When Nb$_2$AlC MAX phase is calculated with r²SCAN, the plasma frequency along the a axis is 5.6 eV and the plasma energy along the c axis is 2.5 eV.
When K$_2$Co(SeO$_4$)$_2$·2H$_2$O (P$\bar{1}$) is calculated with r2SCAN+U, the average K vibrational frequency ω$_{av}$ is 124 1/cm, the average Co vibrational frequency ω$_{av}$ is 198 1/cm, the average H vibrational frequency ω$_{av}$ is 1701 1/cm, the average Se vibrational frequency ω$_{av}$ is 331 1/cm and the average O vibrational frequency ω$_{av}$ is 430 1/cm.
We ran r²SCAN on La$_2$HfO$_5$ (Pnma) and found that its electronic contribution to the dielectric constant is 4.16, its phonon contribution to the static permittivity is 19.0, its optical refractive index is 2.04, its n$_{max}$ − n$_{min}$ is 0.018, its normal-incidence reflectance below the band gap is 0.117 and its electronic polarizability α$_e$ is 15.2 Å³ per formula unit.
We ran r2SCAN+rVV10 on AuIn$_5$Se$_8$ (F$\bar{4}$3m) and found that its root-mean-square displacement of Au along one axis at 0 K is 0.051 angstrom, its root-mean-square displacement of In along one axis at 0 K is 0.045 angstrom and its root-mean-square displacement of Se along one axis at 0 K is 0.044 angstrom.
When Ag2NiInF8 (P2/m) is calculated with r2SCAN+U, the root-mean-square displacement of Ag along one axis at 298 K is 0.122 angstrom, the root-mean-square displacement of Ni along one axis at 298 K is 0.108 angstrom, the root-mean-square displacement of In along one axis at 298 K is 0.109 angstrom and the root-mean-square displacement of F along one axis at 298 K is 0.156 angstrom.
When SrZnCoF$_6$ (P$\bar{3}$1c) is calculated with r2SCAN+U, the nearest-neighbour bond length d(Zn–F) is 2.03 angstrom, the nearest-neighbour bond length d(Co–F) is 2.04 angstrom and the nearest-neighbour bond length d(Sr–F) is 2.44 angstrom.
We ran r²SCAN on gallium vanadate (I$\bar{4}$) and found that its max. longitudinal piezo coefficient e is 0.26 C/m2, its magnitude of the piezoelectric charge constant under hydrostatic pressure is 0.0 pC/N, its largest squared thickness coupling factor is 5.7 %, its largest thickness-shear coupling k² is 10.7 %, its largest thin-film piezoelectric coefficient e$_{31}$,f is 0.41 C/m2 and its highest figure of merit for piezoelectric energy harvesting is 3.4 GPa.
We ran r²SCAN on CaGa$_2$As$_2$O$_7$ (R32) and found that its position of the strongest Raman peak is 629 1/cm, its percent area of the most intense Raman band is 26, its scattering efficiency of the strongest Raman line is 78 ×10⁻⁹ per cm per sr, its total Raman scattering efficiency S is 300 ×10⁻⁹ per cm per sr and its directionally averaged high-frequency permittivity is 3.18.